Computed values

interstitial H atom close to the interface of amorphous HfO2 with single-layer MoS2, 0.2 Å into the amorphous HfO2 from interface 1, bonded to 1 O at charge +1, bonded to 1 Hf at charge -1, Fermi level at the VBM of monolayer MoS2, against H2 molecules / HSE06+D3(BJ) (remark: one site in one model; not checked against measurements) / E^f (q = +1): -2.65 eV / E^f (q = -1): 2.82 eV
CH2CH2CHCHCH2CHCHCH ring adsorbed on Cu(111) / optB88-vdW//rev-vdW-DF2 (remark: the same calculation in rev-vdW-DF2 missed its lab check) / ΔE_f [CH4(g)/H2(g) reference]: 7.98 eV
Rh(acac) adsorbed on Si-terminated MnP-type RhSi(011) (axes b < a < c), acac: acetylacetonate / rev-vdW-DF2 (remark: this method missed its lab check) / formation energy ΔE_f with respect to solid rhodium and gaseous CH4, H2O and H2: 3.57 eV
HfN (Fm-3m), neutral Hf monovacancy (V_{Hf}), Δμ_i ≤ 0 and vacancy E_f ≥ 0 as the only bounds on the rich limits, no limits from other compounds / optB86b-vdW on r2SCAN geometries (remark: not checked against measurements) / defect formation energy (Hf-rich): 1.66 eV / defect formation energy (N-rich): 0.00 eV